DFT results

compound & space group & system & theory & principal ¹³C hyperfine value (smallest in size) [MHz] & principal ¹³C hyperfine value (middle in size) [MHz] & principal ¹³C hyperfine value (largest in size) [MHz] & core-polarization part of the isotropic ¹³C hyperfine coupling [MHz] \\
\hline
sapphire (Al$_{2}$O$_{3}$) & - & C-Zn pair (C$_{O}$–Zn$_{Al}$), charge +2, spin 1/2, about C1 symmetry, nucleus: C with 2 O at 1.41 to 1.42 Å, 1 Zn at 2.11 Å and 1 Al at 2.18 Å, part of the defect and with the most spin & DFT-HSE06 & 36.9 & 39.8 & 251 & -80.3 \\
4H-SiC & - & Ag on the Si site, 4H polytype, charge -1, spin 1, on the hexagonal site of Si, about C3v symmetry, nucleus: C with 4 Si at 1.87 to 1.89 Å, 2.91 Å from the atom with the most spin, mean of 6 alike & DFT-HSE06 & 5.00 & 5.13 & 11.6 & -2.26 \\
C & Fd-3m & Li on C's site, charge -1, spin 1, about Cs symmetry, nucleus: C with 4 C at 1.53 to 1.55 Å, 2.38 Å from the atom with the most spin, mean of 2 alike & DFT-HSE06 & 11.0 & 11.2 & 18.0 & -2.17 \\